With r²SCAN, we obtain for CuZn2Al [Pmm2] a λ of 0.274 and an electronic mean free path at T = 300 K of 18.68 nm.